Simulation summary

Compound & Space group & Method & Result \\
\hline
NaCl-type mercury polonide & - & the RPA on a second structure type (on r2SCAN's orbitals) & random phase approximation (RPA) relative energy of the sphalerite-type structure -13 meV/atom \\
rocksalt barium monotelluride & - & the RPA on a second structure type (on r2SCAN's orbitals) & random phase approximation (RPA) relative energy of the sphalerite-type structure 376 meV/atom; abs(ΔE_RPA) relative to the zincblende (ZB) phase 376 meV/atom \\
NaH & Fm-3m & the RPA on a second structure type (on r2SCAN's orbitals) & random phase approximation (RPA) relative energy of the sphalerite-type structure 63 meV/atom; abs(ΔE_RPA) relative to the zincblende (ZB) phase 63 meV/atom \\
rocksalt barium polonide & - & the RPA on a second structure type (on r2SCAN's orbitals) & random phase approximation (RPA) relative energy of the sphalerite-type structure 384 meV/atom \\